DFT results

When cubic PbGe [F-43m] is calculated with DFT (PBE), the volume is 33.4 Å³/atom.
We ran DFT (PBE) on orthorhombic Al3PAs2 [Imm2] and found that its volume is 22.7 Å³/atom.
We ran DFT (PBE) on rhombohedral BiGaO3 [R3c] and found that its volume is 12.7 Å³/atom.
We ran MACE-MPA-0 (machine-learned potential) on monoclinic Co3Pd [C2/m] (+1.5% biaxial strain in the (001) plane) and found that its volume is 12.5 Å³/atom.